CuO$_6$SbTi$_2$ [P$\bar{3}$]
functional: r2SCAN+rVV10
density ρ: 4.92 g cm⁻³
cohesion energy: 5.78 eV/atom

Ba3Mn4Hg2As4 [I4/mmm]
functional: DFT-r2SCAN
density ρ: 6.60 g cm⁻³
cohesion energy: 3.28 eV/atom
DOS at E$_F$: 0.30 per eV per atom

CaNaP [P$\bar{6}$2m]
functional: LAK
mean atomic volume: 24.4 Å3/atom

Sc3In2N5 [I4/mmm]
functional: DFT-r2SCAN
total magnetic moment per atom: 0.00 μ_B/atom

GaMn$_2$NTa$_3$ [Fd$\bar{3}$m]
functional: DFT-r2SCAN
density ρ: 12.80 g cm⁻³
decomposition energy (negative if stable): -16 meV/atom
cohesion energy: 6.01 eV/atom
DOS at E$_F$: 0.54 per eV per atom

Cr$_2$Se$_5$Zr [C2/m]
functional: r2SCAN+rVV10
remark: the magnetic order is undecided
maximum atomic magnetic moment μ$_{max}$: 2.84 μ_B
magnetization: 0.00 T
energy gain of the FM state over the most stable alternative spin configuration: -15.7 meV per magnetic atom

V4MnFe3 [Im-3m], (111) surface
functional: DFT-r2SCAN
E$_{surf}$: 2.58 J/m2

FeGeLaO$_5$ [C2/c]
functional: DFT-r2SCAN
total magnetic moment per atom: 0.00 μ_B/atom

RuW [Pmma]
functional: DFT-r2SCAN
mean atomic volume: 14.7 Å3/atom

Ni5Si [Cmmm]
functional: DFT-r2SCAN
density ρ: 8.51 g cm⁻³
decomposition energy (negative if stable): 28 meV/atom
cohesion energy: 4.92 eV/atom
DOS at E$_F$: 0.82 per eV per atom

Al$_8$Fe$_4$La [I4/mmm]
functional: DFT-r2SCAN
density ρ: 4.83 g cm⁻³
decomposition energy (negative if stable): -10 meV/atom
cohesion energy: 4.28 eV/atom
DOS at E$_F$: 0.49 per eV per atom

Dy2Ti2O7 [C2/m]
functional: B3LYP
density ρ: 5.34 g cm⁻³
experimental value: Dy2Ti2O7 (Fd-3m): density 6870 kg/m³

InO$_4$Ru [P2/c]
functional: DFT-r2SCAN
maximum atomic magnetic moment μ$_{max}$: 1.40 μ_B
magnetization: 0.00 T
energy gain of the FM state over the most stable alternative spin configuration: -81.8 meV per magnetic atom

Lu2NiMnO6 [P21/c]
functional: r2SCAN+U
density ρ: 8.83 g cm⁻³
decomposition energy (negative if stable): -13 meV/atom

Ba$_6$I$_{14}$Sr [R$\bar{3}$], (21$\bar{3}$4) surface plane
functional: DFT-r2SCAN
E$_{surf}$: 0.20 J/m2

spinel Al$_2$MgSe$_4$, (100) surface plane
functional: r2SCAN+rVV10
remark: may be polar
E$_{surf}$: 0.78 J/m2

O$_6$PdSc$_2$Sr [P2$_1$/c]
functional: DFT-r2SCAN
total magnetic moment per atom: 0.00 μ_B/atom

LaMn$_2$N$_2$ [P$\bar{3}$m1]
functional: DFT-r2SCAN
maximum atomic magnetic moment μ$_{max}$: 3.38 μ_B
magnetization: 0.00 T
spin polarization ratio at the Fermi energy (absolute value): 0.00 %
energy gain of the FM state over the most stable alternative spin configuration: -509 meV per magnetic atom

Ir$_2$Li$_6$O$_7$ [C2/m]
functional: DFT-r2SCAN
shear modulus of elasticity: 26 GPa
Young's modulus: 68 GPa

C$_2$MnSc [P6$_3$/mmc], double counting: fixed, bands: r2scan, kelvin: 600
functional: r2SCAN+DMFT at 600 K with a fixed double counting
DMFT magnetic-ion character of the band-edge states (lesser of the two edge values, 0 if there is no gap or a broad band defines it): 0.00 %

Cu$_3$FeLaO$_{12}$Tc$_3$ [R$\bar{3}$]
functional: r2SCAN+U
formation energy from the elements: -1.77 eV/atom

MgNb [P2$_1$/m]
functional: DFT-r2SCAN
total magnetic moment per atom: 0.00 μ_B/atom

As$_5$MoTi$_2$ [Cm]
functional: r2SCAN+rVV10
mean atomic volume: 17.5 Å3/atom

Al$_3$CCr$_3$ [Fd$\bar{3}$m]
functional: DFT-PBEsol
formation energy from the elements: 0.01 eV/atom